Calculated properties

compound & space group & case & method & remark & result \\
\hline
alpha-Al2O3 & R-3c & interstitial Mo & DFT (r2SCAN) & - & distance from the Mo atom to its nearest neighbour, O (charge +6) 1.76 Å; distance from the Mo atom to its nearest neighbour, O (charge +2) 2.08 Å; distance from the Mo atom to its nearest neighbour, O (charge +1) 2.13 Å; distance from the Mo atom to its nearest neighbour, O (charge 0) 2.18 Å; distance from the Mo atom to its nearest neighbour, O (charge -4) 2.17 Å \\
HfO2 & No. 137 & interstitial molybdenum atom (Mo_{i}) & DFT (r2SCAN) & this charge state isn't settled & distance from the Mo atom to its nearest neighbour, O (charge +6) 1.84 Å; distance from the Mo atom to its nearest neighbour, O (charge +5) 2.00 Å; distance from the Mo atom to its nearest neighbour, O (charge +4) 2.09 Å; distance from the Mo atom to its nearest neighbour, O (charge +3) 2.10 Å; distance from the Mo atom to its nearest neighbour, O (charge +2) 2.12 Å; distance from the Mo atom to its nearest neighbour, O (charge +1) 2.13 Å \\
Pb2ZrTiO6 & No. 160 & molybdenum atom occupying a titanium lattice site (Mo_{Ti}) & DD-RSH-CAM & this charge state isn't settled & distance from the Mo atom to its nearest neighbour, O (charge -4) 2.08 Å; displacement of the Mo atom from the lattice site (charge -4) 0.20 Å \\
ferroelectric LiTaO3 & No. 161 & interstitial molybdenum atom (Mo_{i}) & DD-RSH-CAM & the guest may have taken a host atom's site & distance from the Mo atom to its nearest neighbour, O (charge +6) 1.79 Å; distance from the Mo atom to its nearest neighbour, O (charge +5) 1.79 Å; distance from the Mo atom to its nearest neighbour, O (charge +4) 1.94 Å; distance from the Mo atom to its nearest neighbour, O (charge +3) 2.08 Å; distance from the Mo atom to its nearest neighbour, O (charge +2) 2.11 Å \\
sinoite (Si2ON2) & - & molybdenum atom occupying a silicon lattice site (Mo_{Si}) & DFT (r2SCAN) & this charge state isn't settled & distance from the Mo atom to its nearest neighbour, O (charge -1) 1.98 Å; displacement of the Mo atom from the lattice site (charge -1) 0.39 Å \\